Task: estimate the DFT-r2SCAN result for Ti2NbTe [#123].
Answer: colour CIELAB (L*) 77, colour CIELAB (a*) -3, colour CIELAB (b*) 4 and colour CIELAB (C*) 5

Task: estimate the DFT-r2SCAN result for TiCuAu [#107].
Answer: colour CIELAB (L*) 75, colour CIELAB (a*) -1, colour CIELAB (b*) 6 and colour CIELAB (C*) 6